Relaxed structures from a DFT study of these cases:
- interstitial C in Cu3Al (Pmmn)
- interstitial C next to a vacancy of Al in Cu3Al (Pmmn)
- interstitial C next to a vacancy of Cu in Cu3Al (Pmmn)
- C at a vacancy of Cu near Cu on Al's site in Cu3Al (Pmmn)

They can include metastable forms and reference structures, such as a clean host or a free molecule. Learned potentials proposed many of the starting structures, and made any amorphous part.

A periodic cell (Al48CCu143), relaxed in r2SCAN:
192
Lattice="0 -10.2791 -8.9549 0 -10.2791 8.9549 -12.5612 0 8.9549" pbc="T T T"
Cu -0.001 -12.849 -5.96
Al 0 -10.28 -5.968
Cu -0.008 -7.724 -5.967
Cu -2.091 -11.561 -5.215
Cu -2.1 -9 -5.216
Cu -0.001 -14.128 -3.739
Cu -4.184 -11.569 -3.743
Cu 0 -11.574 -3.734
Cu -4.19 -8.99 -3.747
Cu 0 -9.004 -3.736
Cu -0.037 -6.471 -3.706
Cu -2.095 -15.416 -2.985
Al -2.093 -12.852 -2.973
Cu -6.283 -10.278 -2.991
Cu -2.096 -10.283 -2.989
Al -2.099 -7.722 -2.977
Cu 0.001 -17.976 -1.481
Al -4.181 -15.417 -1.494
Al -0.001 -15.412 -1.493
Cu -4.184 -12.849 -1.484
Cu 0.001 -12.847 -1.481
Al -8.375 -10.274 -1.499
Al -4.188 -10.278 -1.5
Al -0.003 -10.277 -1.497
Cu -4.184 -7.705 -1.494
Cu 0.001 -7.706 -1.481
Al -0.01 -5.105 -1.509
Cu -0.002 -2.547 -1.469
Cu -2.079 -3.859 -0.769
Cu -2.09 -16.698 -0.73
Cu -6.282 -14.135 -0.74
Cu -2.09 -14.135 -0.727
Cu -6.282 -11.554 -0.738
Cu -2.094 -11.558 -0.73
Cu -6.278 -8.997 -0.733
Cu -2.092 -8.996 -0.734
Cu -6.281 -6.422 -0.736
Cu -2.094 -6.418 -0.738
Cu -0.003 -19.265 0.735
Cu -4.2 -16.713 0.733
Cu -8.388 -14.125 0.724
Cu -4.194 -14.122 0.742
Cu -8.375 -11.566 0.733
Cu -4.19 -11.564 0.734
Cu -0.002 -11.556 0.736
Cu -8.373 -8.988 0.737
Cu -4.185 -8.987 0.735
Cu -0.001 -8.984 0.737
Cu -8.371 -6.429 0.731
Cu -4.185 -6.431 0.735
Cu -0.003 -6.422 0.734
Cu -4.173 -3.846 0.721
Cu -0.002 -3.844 0.744
Cu -0.001 -1.277 0.752
Al -2.1 -17.989 1.499
Cu -6.294 -15.417 1.48
Cu -2.134 -15.416 1.474
Al -10.47 -12.85 1.494
Al -6.294 -12.849 1.493
Al -2.091 -12.84 1.508
Cu -10.469 -10.28 1.493
Cu -6.274 -10.279 1.489
Cu -2.093 -10.274 1.493
Al -10.465 -7.717 1.494
Al -6.285 -7.707 1.504
Al -2.091 -7.705 1.5
Cu -6.26 -5.136 1.475
Cu -2.091 -5.135 1.481
Al -2.089 -2.572 1.488
Al -0.116 -15.4 2.905
Cu -4.206 -17.997 2.982
Al -8.378 -15.416 2.975
Al -4.221 -15.424 2.974
Cu -8.377 -12.851 2.984
Cu -4.217 -12.834 2.98
Cu -0.007 -12.832 3.033
Al -8.374 -10.278 2.974
Al -4.18 -10.279 2.984
Al 0 -10.273 2.986
Cu -8.381 -7.706 2.993
Cu -4.181 -7.714 2.989
Cu -0.002 -7.702 2.99
Al -8.329 -5.143 2.96
Al -4.18 -5.139 2.974
Al -0.002 -5.138 2.978
Cu -4.18 -2.57 2.983
Cu -6.288 -19.281 3.741
Cu -6.292 -16.701 3.741
Cu -2.14 -16.704 3.739
Cu -10.47 -14.14 3.74
Cu -6.284 -14.137 3.743
Cu -2.155 -14.128 3.725
Cu -10.468 -11.564 3.739
Cu -6.287 -11.554 3.742
Cu -10.467 -9.007 3.749
Cu -6.282 -8.995 3.743
Cu -2.088 -9.004 3.749
Cu -10.445 -6.443 3.731
Cu -6.268 -6.421 3.743
Cu -2.092 -6.42 3.743
Cu -6.269 -3.86 3.742
Cu -2.093 -3.86 3.742
Cu -6.282 -1.285 3.743
Cu -2.082 -11.572 3.752
C -11.616 -4.974 4.536
Cu -8.38 -19.27 5.211
Cu -8.377 -16.708 5.212
Cu -4.205 -16.714 5.212
Cu -8.374 -14.13 5.211
Cu -4.181 -14.132 5.216
Cu -8.373 -11.574 5.21
Cu -4.177 -11.577 5.214
Cu -0.002 -11.537 5.231
Cu -8.365 -9.001 5.214
Cu -4.183 -8.991 5.214
Cu 0 -8.962 5.219
Cu -8.349 -6.443 5.221
Cu -4.184 -6.428 5.213
Cu 0 -6.418 5.217
Cu -8.351 -3.842 5.221
Cu -4.186 -3.849 5.212
Cu -8.385 -1.295 5.218
Al -2.03 -12.882 5.95
Al -10.469 -17.983 5.977
Al -6.29 -17.991 5.978
Cu -10.467 -15.416 5.968
Cu -6.281 -15.419 5.964
Cu -2.115 -15.43 5.962
Al -10.467 -12.855 5.976
Al -6.275 -12.851 5.975
Cu -10.465 -10.299 5.971
Cu -6.275 -10.285 5.966
Cu -2.096 -10.281 5.969
Al -10.451 -7.757 5.999
Al -6.268 -7.718 5.98
Al -2.093 -7.705 5.982
Cu -10.443 -5.145 6.033
Cu -6.272 -5.14 5.969
Al -10.532 -2.583 5.965
Al -6.273 -2.563 5.981
Cu -8.377 -17.988 7.468
Al -8.371 -15.419 7.452
Al -4.198 -15.418 7.461
Cu -8.374 -12.85 7.466
Cu -4.174 -12.845 7.454
Al -8.372 -10.283 7.456
Al -4.185 -10.281 7.453
Al -0.003 -10.265 7.461
Cu -8.364 -7.716 7.472
Cu -4.184 -7.708 7.469
Al -8.367 -5.139 7.466
Cu -8.383 -2.562 7.458
Cu -10.469 -19.278 8.222
Cu -10.466 -16.7 8.215
Cu -10.465 -14.136 8.218
Cu -6.279 -14.136 8.216
Cu -10.468 -11.557 8.221
Cu -6.277 -11.562 8.218
Cu -2.093 -11.558 8.212
Cu -10.467 -9.004 8.231
Cu -6.276 -9.006 8.221
Cu -2.096 -8.997 8.221
Cu -10.47 -6.42 8.225
Cu -6.284 -6.421 8.213
Cu -10.485 -3.852 8.207
Cu -10.469 -1.274 8.221
Cu -12.556 -16.705 9.699
Cu -12.555 -14.11 9.7
Cu -8.372 -14.128 9.687
Cu -8.369 -11.565 9.687
Cu -4.187 -11.569 9.687
Cu -8.374 -8.989 9.693
Cu -4.188 -8.994 9.691
Cu -8.379 -6.428 9.69
Cu -10.46 -15.417 10.431
Al -10.466 -12.822 10.442
Cu -10.469 -10.269 10.45
Cu -6.28 -10.279 10.444
Cu -2.095 -10.281 10.443
Cu -10.471 -5.135 10.441
Al -6.278 -12.851 10.452
Al -10.471 -7.702 10.454
Al -6.288 -7.708 10.45
Cu -8.362 -12.842 11.936
Al -8.378 -10.28 11.934
Al -4.19 -10.285 11.932
Cu -8.379 -7.708 11.942
Cu -10.402 -14.056 12.651
Cu -10.479 -11.539 12.709
Cu -10.471 -8.992 12.7
Cu -10.47 -6.417 12.696
Cu -10.469 -10.272 14.928

A periodic cell (Al47CCu144), relaxed in r2SCAN:
192
Lattice="0 -10.2791 -8.9549 0 -10.2791 8.9549 -12.5612 0 8.9549" pbc="T T T"
Cu -2.09 -10.281 -7.455
Al 0.001 -10.275 -5.978
Cu 0.001 -7.711 -5.972
Cu -2.091 -11.556 -5.215
Cu -2.093 -9 -5.207
Cu -4.184 -11.57 -3.742
Cu 0.001 -11.563 -3.74
Cu -4.187 -8.988 -3.739
Cu 0.001 -8.99 -3.743
Cu 0.001 -6.435 -3.739
Cu -2.073 -15.407 -2.972
Al -2.09 -12.845 -2.982
Cu -6.275 -10.279 -2.988
Cu -2.093 -10.279 -2.988
Al -2.094 -7.71 -2.976
Cu 0 -12.863 -1.486
Cu -4.179 -12.849 -1.487
Al -8.356 -10.286 -1.493
Al -4.187 -10.278 -1.497
Cu -4.189 -7.708 -1.486
Cu 0 -7.711 -1.493
Al 0.001 -5.137 -1.496
Cu -2.103 -16.679 -0.707
Cu -6.283 -14.133 -0.734
Cu -2.086 -14.136 -0.728
Cu -6.27 -11.563 -0.73
Cu -2.09 -11.557 -0.738
Cu -6.28 -8.997 -0.734
Cu -2.093 -8.999 -0.737
Cu -6.281 -6.416 -0.735
Cu -2.093 -6.421 -0.738
Cu -2.089 -3.86 -0.738
Cu -4.197 -16.705 0.743
Cu 0 -16.708 0.736
Cu -8.37 -14.13 0.737
Cu -4.186 -14.127 0.736
Cu -8.375 -11.57 0.734
Cu -4.18 -11.569 0.741
Cu 0.001 -11.574 0.736
Cu -4.185 -8.989 0.737
Cu -8.372 -6.43 0.737
Cu -4.185 -6.429 0.735
Cu 0.001 -6.432 0.729
Cu -4.186 -3.85 0.736
Cu -8.357 -8.992 0.751
Al -2.091 -17.985 1.517
Cu -6.281 -15.415 1.492
Cu -2.093 -15.421 1.497
Al -10.463 -12.855 1.499
Al -2.091 -12.854 1.502
Al -6.279 -12.846 1.505
Cu -10.471 -10.278 1.473
Cu -6.274 -10.283 1.491
Cu -2.091 -10.281 1.485
Al -10.474 -7.71 1.486
Al -6.276 -7.706 1.5
Al -2.093 -7.707 1.493
Cu -6.279 -5.138 1.489
Cu -2.094 -5.136 1.482
Al -2.087 -2.568 1.497
Cu -4.186 -17.988 2.991
Al -8.374 -15.42 2.978
Al -4.186 -15.417 2.981
Al 0.001 -15.414 2.986
Cu -8.372 -12.852 2.991
Cu -12.558 -12.844 2.987
Cu -4.187 -12.848 2.992
Al -8.375 -10.284 2.978
Al -4.188 -10.276 2.982
Cu -8.38 -7.708 2.986
Cu -4.188 -7.705 2.989
Al -8.374 -5.138 2.976
Al -4.187 -5.135 2.973
Cu -4.183 -2.566 2.986
Cu -6.279 -19.277 3.744
Cu -6.276 -16.699 3.74
Cu -2.091 -16.7 3.747
Cu -10.468 -14.144 3.746
Cu -6.285 -14.14 3.747
Cu -2.093 -14.141 3.746
Cu -10.471 -11.561 3.734
Cu -2.091 -11.565 3.733
Cu -10.469 -9 3.735
Cu -6.289 -8.996 3.735
Cu -2.099 -8.993 3.728
Cu -10.474 -6.421 3.735
Cu -6.286 -6.417 3.74
Cu -2.088 -6.409 3.731
Cu -6.277 -3.857 3.745
Cu -2.09 -3.856 3.742
Cu -6.28 -1.278 3.741
Cu -6.273 -11.558 3.75
Cu -8.369 -19.264 5.218
Cu -8.363 -16.707 5.209
Cu -4.187 -16.708 5.215
Cu -12.559 -14.116 5.212
Cu -8.381 -14.138 5.219
Cu -4.187 -14.124 5.214
Cu -8.379 -11.578 5.21
Cu -4.175 -11.559 5.22
Cu -8.38 -8.991 5.209
Cu -4.203 -8.975 5.213
Cu -8.383 -6.425 5.209
Cu -4.209 -6.412 5.203
Cu -4.177 -3.852 5.216
Cu -8.374 -3.846 5.213
Cu -8.366 -1.288 5.212
Al -10.469 -17.968 6.009
Al -6.283 -17.987 5.981
Cu -10.484 -15.437 5.982
Cu -6.275 -15.414 5.968
Cu -2.092 -15.419 5.965
Al -10.471 -12.857 5.977
Al -2.089 -12.852 5.977
Al -6.277 -12.845 5.978
Cu -10.467 -10.284 5.958
Cu -6.291 -10.276 5.963
Cu -2.108 -10.304 5.951
Al -10.467 -7.711 5.972
Al -6.297 -7.705 5.973
Al -2.145 -7.603 5.96
Cu -10.472 -5.136 5.966
Cu -6.286 -5.138 5.97
Al -10.468 -2.559 5.983
Al -6.274 -2.569 5.98
C -0.935 -8.897 6.794
Cu -8.379 -17.991 7.475
Al -12.559 -15.478 7.455
Al -8.377 -15.424 7.456
Al -4.185 -15.415 7.456
Cu -8.377 -12.853 7.467
Cu -4.184 -12.845 7.471
Al -12.56 -10.282 7.454
Al -8.378 -10.282 7.454
Al -4.218 -10.278 7.46
Cu -8.377 -7.71 7.465
Cu -4.22 -7.693 7.472
Al -8.378 -5.139 7.455
Al -4.191 -5.134 7.457
Cu -12.553 -2.57 7.471
Cu -8.376 -2.567 7.467
Cu -10.444 -19.279 8.223
Cu -10.483 -16.709 8.229
Cu -10.471 -14.145 8.223
Cu -6.28 -14.136 8.219
Cu -10.469 -11.563 8.215
Cu -6.289 -11.561 8.223
Cu -2.087 -11.56 8.225
Cu -10.467 -9.002 8.212
Cu -6.294 -8.997 8.22
Cu -10.467 -6.425 8.216
Cu -6.294 -6.411 8.225
Cu -10.463 -3.864 8.22
Cu -10.468 -1.281 8.219
Cu -2.114 -8.978 8.289
Cu -12.551 -19.263 9.67
Cu -12.559 -14.137 9.69
Cu -8.374 -14.131 9.689
Cu -8.376 -11.569 9.693
Cu -4.184 -11.568 9.689
Cu -12.559 -8.991 9.682
Cu -8.378 -8.991 9.692
Cu -4.187 -8.988 9.689
Cu -8.376 -6.431 9.693
Cu -12.557 -3.85 9.687
Cu -12.553 -1.288 9.696
Cu -10.467 -15.419 10.444
Cu -10.467 -10.282 10.439
Cu -6.278 -10.278 10.443
Al -10.466 -7.713 10.449
Cu -10.464 -5.145 10.44
Al -10.467 -12.85 10.456
Al -6.28 -12.849 10.456
Al -6.282 -7.712 10.456
Cu -8.375 -12.849 11.945
Al -12.555 -10.276 11.925
Al -8.373 -10.277 11.933
Al -4.189 -10.276 11.937
Cu -12.559 -7.704 11.926
Cu -8.375 -7.71 11.947
Al -12.558 -5.128 11.91
Cu -12.559 -12.842 11.955
Cu -10.466 -14.137 12.701
Cu -10.466 -11.556 12.703
Cu -10.46 -8.995 12.698
Cu -10.463 -6.423 12.699
Cu -12.503 -8.95 14.124
Cu -12.552 -6.389 14.125
Cu -12.559 -14.135 14.168
Cu -12.552 -11.567 14.182
Cu -10.441 -10.266 14.932
Cu -12.491 -10.317 16.46

A periodic cell (Al47CCu144), relaxed in r2SCAN:
192
Lattice="0 -10.2791 -8.9549 0 -10.2791 8.9549 -12.5612 0 8.9549" pbc="T T T"
Cu -2.088 -10.287 -7.449
Al -4.185 -10.28 -5.967
Cu -2.09 -11.563 -5.21
Cu -2.088 -8.999 -5.204
Cu -0.003 -14.134 -3.735
Cu -4.183 -11.566 -3.739
Cu -0.002 -11.571 -3.735
Cu -4.183 -8.989 -3.739
Cu 0 -6.428 -3.736
Al -2.094 -12.855 -2.979
Cu -6.277 -10.28 -2.992
Cu -2.09 -10.279 -2.987
Al -2.091 -7.703 -2.977
Al -4.186 -15.412 -1.493
Cu -4.185 -12.85 -1.487
Cu -0.002 -12.85 -1.482
Al -8.365 -10.281 -1.501
Al -4.187 -10.279 -1.501
Al 0.001 -10.277 -1.49
Cu -4.184 -7.706 -1.49
Cu 0 -7.704 -1.481
Al -4.181 -5.137 -1.496
Al -0.002 -5.124 -1.5
Cu -0.008 -2.537 -1.499
Cu -2.081 -16.693 -0.725
Cu -6.281 -14.142 -0.734
Cu -2.09 -14.135 -0.731
Cu -6.28 -11.561 -0.736
Cu -2.092 -11.558 -0.743
Cu -6.278 -8.999 -0.739
Cu -2.092 -8.999 -0.74
Cu -6.275 -6.418 -0.737
Cu -2.091 -6.419 -0.738
Cu -2.086 -3.858 -0.737
Cu -8.38 -14.126 0.733
Cu -4.186 -14.127 0.734
Cu -8.372 -11.567 0.736
Cu -4.185 -11.57 0.729
Cu -0.004 -11.572 0.748
Cu -8.372 -8.99 0.734
Cu -4.185 -8.988 0.727
Cu -0.001 -8.989 0.747
Cu -8.369 -6.431 0.738
Cu -4.185 -6.429 0.735
Cu 0 -6.424 0.736
Cu -4.182 -3.848 0.73
Cu 0.001 -3.841 0.732
Cu -4.184 -16.702 0.751
Al -2.084 -17.994 1.516
Cu -6.28 -15.418 1.487
Cu -2.09 -15.422 1.494
Al -2.092 -12.856 1.493
Al -10.472 -12.844 1.495
Al -6.281 -12.849 1.499
Cu -10.468 -10.278 1.479
Cu -6.282 -10.278 1.484
Cu -2.091 -10.284 1.479
Al -10.467 -7.712 1.496
Al -6.279 -7.711 1.495
Al -2.092 -7.708 1.487
Cu -6.278 -5.142 1.489
Cu -2.091 -5.141 1.489
Al -2.087 -2.579 1.513
Cu -4.182 -17.985 2.997
Al -8.371 -15.422 2.972
Al -4.184 -15.412 2.98
Cu -8.381 -12.854 2.985
Cu -12.559 -12.846 2.992
Cu -4.183 -12.847 2.98
Cu 0.001 -12.848 3
Al -12.559 -10.278 2.987
Al -8.377 -10.277 2.976
Al -4.187 -10.286 2.952
Al 0.001 -10.285 2.993
Cu -12.559 -7.711 2.993
Cu -8.373 -7.709 2.99
Cu -4.183 -7.706 2.972
Al -8.373 -5.138 2.978
Al -4.184 -5.134 2.97
Al 0.001 -5.137 2.972
Cu -4.183 -2.569 2.989
Cu -6.276 -19.278 3.741
Cu -6.272 -16.697 3.739
Cu -2.091 -16.692 3.747
Cu -10.468 -14.141 3.742
Cu -6.279 -14.139 3.742
Cu -2.09 -14.128 3.749
Cu -10.472 -11.558 3.737
Cu -6.293 -11.562 3.734
Cu -2.09 -11.557 3.743
Cu -10.472 -8.997 3.737
Cu -6.286 -9 3.74
Cu -2.076 -9.019 3.72
Cu -10.47 -6.419 3.74
Cu -6.279 -6.42 3.742
Cu -2.097 -6.43 3.737
Cu -6.278 -3.86 3.743
Cu -6.277 -1.282 3.745
Cu -2.091 -3.869 3.751
Cu -4.215 -9.006 5.126
Cu -8.367 -19.273 5.213
Cu -8.361 -16.706 5.21
Cu -4.182 -16.709 5.218
Cu -8.377 -14.136 5.211
Cu -4.178 -14.129 5.207
Cu -0.004 -14.125 5.21
Cu -8.392 -11.579 5.206
Cu -4.199 -11.585 5.181
Cu -0.014 -11.55 5.227
Cu -12.559 -8.989 5.222
Cu -8.392 -8.99 5.211
Cu -8.384 -6.425 5.21
Cu -4.19 -6.414 5.203
Cu -8.372 -3.849 5.214
Cu -4.187 -3.84 5.212
Cu -8.374 -1.292 5.215
Al -1.976 -7.683 5.929
Al -10.439 -17.991 5.977
Al -6.276 -17.989 5.974
Cu -10.465 -15.425 5.974
Cu -6.271 -15.417 5.965
Cu -2.091 -15.403 5.969
Al -10.475 -12.854 5.977
Al -6.283 -12.853 5.974
Al -2.088 -12.784 5.981
Cu -10.473 -10.28 5.964
Cu -6.325 -10.296 5.959
Al -10.472 -7.704 5.977
Al -6.314 -7.711 5.975
Cu -2.097 -5.153 5.977
Cu -10.472 -5.132 5.967
Cu -6.279 -5.141 5.965
Al -10.473 -2.561 5.98
Al -6.279 -2.57 5.979
C -3.044 -9.126 6.651
Cu -4.166 -12.854 7.449
Cu -12.509 -18.001 7.465
Cu -8.365 -17.989 7.467
Al -12.556 -15.426 7.461
Al -8.363 -15.418 7.455
Cu -8.378 -12.849 7.46
Al -4.256 -10.383 7.479
Al -8.395 -10.281 7.46
Cu -8.388 -7.709 7.47
Cu -4.212 -7.678 7.486
Al -8.371 -5.141 7.454
Cu -8.373 -2.572 7.466
Cu -10.463 -19.285 8.212
Cu -10.449 -16.694 8.226
Cu -10.465 -14.138 8.222
Cu -6.27 -14.134 8.216
Cu -10.475 -11.562 8.223
Cu -6.307 -11.576 8.229
Cu -2.071 -11.575 8.248
Cu -10.474 -8.995 8.22
Cu -6.307 -9.012 8.225
Cu -10.473 -6.409 8.221
Cu -6.271 -6.428 8.215
Cu -10.475 -3.85 8.216
Cu -10.467 -1.277 8.216
Cu -2.028 -9.029 8.284
Cu -12.549 -19.283 9.683
Cu -12.554 -16.716 9.688
Cu -12.559 -14.134 9.692
Cu -8.37 -14.13 9.688
Cu -8.378 -11.572 9.694
Cu -4.177 -11.574 9.698
Cu -8.384 -8.992 9.699
Cu -4.196 -8.992 9.711
Cu -8.367 -6.43 9.682
Cu -12.558 -1.272 9.679
Cu -10.465 -15.416 10.446
Cu -10.471 -10.28 10.442
Cu -6.282 -10.283 10.447
Cu -10.466 -5.137 10.443
Al -6.277 -12.853 10.46
Al -10.468 -12.849 10.46
Al -10.466 -7.703 10.45
Al -6.281 -7.711 10.453
Al -12.559 -15.42 11.932
Cu -8.371 -12.851 11.945
Al -8.366 -10.284 11.934
Cu -8.365 -7.706 11.943
Cu -12.557 -7.714 11.951
Cu -10.467 -14.134 12.703
Cu -10.466 -11.557 12.7
Cu -10.439 -8.999 12.678
Cu -10.462 -6.424 12.697
Cu -12.5 -8.998 14.162
Cu -12.531 -6.419 14.156
Cu -10.47 -10.281 14.924
Cu -12.55 -10.286 16.396

A periodic cell (Al47CCu144), relaxed in r2SCAN:
192
Lattice="0 -10.2791 -8.9549 0 -10.2791 8.9549 -12.5612 0 8.9549" pbc="T T T"
Cu -0.001 -12.846 -5.975
Al -0.001 -10.283 -5.97
Cu 0 -7.717 -5.961
Cu -2.091 -11.56 -5.219
Cu -2.086 -9.001 -5.223
Cu -0.01 -14.117 -3.752
Cu -4.186 -11.568 -3.746
Cu -0.001 -11.564 -3.743
Cu -4.175 -8.991 -3.748
Cu 0 -8.988 -3.735
Cu 0 -6.432 -3.737
Al -2.097 -12.851 -2.982
Cu -6.272 -10.28 -2.984
Cu -2.088 -10.279 -2.994
Al -2.093 -7.707 -2.982
Cu -4.191 -12.851 -1.494
Al -8.372 -10.282 -1.499
Al -4.178 -10.281 -1.5
Al 0.001 -10.285 -1.494
Cu -4.18 -7.71 -1.488
Cu -0.001 -7.711 -1.489
Al -0.002 -5.135 -1.5
Cu -0.001 -2.557 -1.491
Al -0.116 -15.4 -1.447
Cu -2.159 -16.699 -0.703
Cu -6.295 -14.133 -0.731
Cu -2.124 -14.131 -0.723
Cu -6.278 -11.563 -0.733
Cu -2.089 -11.566 -0.74
Cu -6.262 -9.008 -0.728
Cu -2.09 -9 -0.738
Cu -6.262 -6.421 -0.734
Cu -2.094 -6.418 -0.739
Cu -2.091 -3.852 -0.739
Cu -0.001 -19.282 0.721
Cu -8.382 -14.126 0.738
Cu -4.193 -14.131 0.739
Cu -8.376 -11.569 0.733
Cu -4.185 -11.57 0.736
Cu -0.001 -11.578 0.735
Cu -8.366 -8.992 0.737
Cu -4.18 -8.988 0.74
Cu 0 -8.991 0.737
Cu -8.367 -6.432 0.736
Cu -4.182 -6.428 0.739
Cu -0.002 -6.426 0.724
Cu -4.183 -3.849 0.738
Cu -0.001 -3.838 0.729
Cu -0.002 -1.267 0.718
Cu -4.218 -16.707 0.758
Cu -0.018 -16.732 0.757
Al -2.093 -17.997 1.489
Cu -6.29 -15.415 1.491
Cu -2.099 -15.421 1.496
Al -6.283 -12.851 1.506
Al -10.471 -12.84 1.489
Al -2.093 -12.849 1.506
Cu -10.474 -10.276 1.483
Cu -6.275 -10.283 1.49
Cu -2.092 -10.278 1.488
Al -10.468 -7.719 1.519
Al -6.277 -7.708 1.501
Al -2.092 -7.706 1.499
Cu -6.282 -5.14 1.488
Cu -2.094 -5.137 1.486
Al -2.093 -2.566 1.493
Cu -4.183 -17.989 2.99
Al -8.372 -15.419 2.979
Al -4.188 -15.413 2.985
Al -0.001 -15.42 2.99
Cu -8.375 -12.848 2.989
Cu -4.188 -12.846 2.991
Cu -0.001 -12.849 3
Al -8.375 -10.279 2.974
Al -4.182 -10.275 2.98
Al -0.003 -10.288 2.976
Cu -8.375 -7.709 2.99
Cu -4.184 -7.708 2.993
Al -8.375 -5.142 2.982
Al -4.187 -5.142 2.979
Al -0.005 -5.14 2.954
Cu -4.187 -2.568 2.987
Cu -6.274 -19.281 3.738
Cu -6.27 -16.701 3.735
Cu -2.089 -16.7 3.738
Cu -10.47 -14.131 3.725
Cu -2.092 -14.135 3.746
Cu -10.47 -11.556 3.737
Cu -6.275 -11.556 3.744
Cu -2.091 -11.555 3.748
Cu -10.471 -9.001 3.744
Cu -6.284 -8.997 3.739
Cu -10.469 -6.421 3.749
Cu -6.285 -6.42 3.741
Cu -6.283 -3.862 3.741
Cu -2.097 -3.862 3.743
Cu -6.281 -1.282 3.743
Cu -6.286 -14.139 3.751
Cu -2.09 -8.994 3.753
Cu -2.1 -6.424 3.751
Cu -0.047 -6.443 5.14
Cu -8.343 -19.286 5.203
Cu -8.345 -16.721 5.208
Cu -4.178 -16.703 5.213
Cu -8.381 -14.137 5.216
Cu -4.181 -14.117 5.215
Cu -0.001 -14.133 5.215
Cu -8.375 -11.572 5.208
Cu -4.179 -11.558 5.218
Cu -0.002 -11.565 5.236
Cu -8.376 -8.99 5.211
Cu -4.195 -8.988 5.212
Cu -0.007 -9.015 5.218
Cu -8.375 -6.429 5.217
Cu -4.202 -6.436 5.216
Cu -8.378 -3.848 5.214
Cu -4.202 -3.848 5.209
Cu -8.379 -1.287 5.215
Cu -10.438 -15.385 5.945
Al -10.392 -18.098 5.954
Al -6.256 -17.991 5.972
Cu -6.265 -15.419 5.964
Cu -2.091 -15.413 5.963
Al -10.467 -12.841 5.969
Al -6.283 -12.85 5.978
Al -2.089 -12.835 5.981
Cu -10.469 -10.279 5.963
Cu -6.286 -10.283 5.965
Cu -2.073 -10.258 5.986
Al -10.467 -7.708 5.976
Al -6.284 -7.713 5.979
Al -2.084 -7.716 6.02
Cu -10.47 -5.137 5.967
Cu -6.291 -5.139 5.966
Cu -2.142 -5.143 5.976
Al -10.472 -2.568 5.974
Al -6.289 -2.569 5.978
C -11.597 -16.833 6.782
Cu -8.328 -18.006 7.473
Al -8.34 -15.42 7.458
Al -4.18 -15.414 7.457
Cu -12.554 -12.863 7.462
Cu -8.375 -12.85 7.468
Cu -4.184 -12.841 7.468
Al -8.375 -10.28 7.453
Al -4.185 -10.273 7.454
Cu 0 -10.254 7.453
Cu -8.374 -7.709 7.468
Cu -4.196 -7.712 7.475
Al -8.379 -5.137 7.458
Al -4.222 -5.136 7.461
Cu -8.383 -2.564 7.467
Cu -10.473 -19.302 8.233
Cu -10.465 -14.125 8.23
Cu -6.27 -14.135 8.223
Cu -6.282 -11.559 8.22
Cu -10.466 -11.549 8.22
Cu -2.081 -11.542 8.213
Cu -10.469 -8.994 8.215
Cu -6.284 -9.004 8.221
Cu -2.061 -8.989 8.215
Cu -10.469 -6.418 8.215
Cu -6.29 -6.421 8.222
Cu -10.474 -3.855 8.212
Cu -10.485 -1.272 8.213
Cu -10.436 -16.716 8.308
Cu -12.557 -14.141 9.699
Cu -8.375 -14.13 9.69
Cu -8.377 -11.569 9.692
Cu -4.187 -11.566 9.686
Cu -8.379 -8.991 9.69
Cu -4.188 -8.989 9.688
Cu -8.379 -6.429 9.692
Cu -10.471 -10.277 10.444
Cu -6.283 -10.282 10.444
Cu -2.089 -10.279 10.43
Al -10.469 -7.708 10.445
Cu -10.47 -5.134 10.433
Cu -10.47 -15.418 10.461
Al -10.469 -12.846 10.461
Al -6.28 -12.849 10.455
Al -6.288 -7.715 10.454
Cu -8.374 -12.853 11.942
Al -8.377 -10.283 11.93
Al -4.183 -10.279 11.926
Cu -12.56 -7.72 11.93
Cu -8.371 -7.714 11.942
Cu -10.468 -14.14 12.697
Cu -10.471 -11.561 12.7
Cu -10.478 -9.005 12.693
Cu -10.455 -6.422 12.675
Cu -10.486 -10.293 14.936
